First-principles data

* BONH2 [Cc], wavelength: 1064: crystal optics for second-harmonic generation (r²SCAN's bands, shifted to HSE06's gap) refractive-index anisotropy at 1064 nm 0.011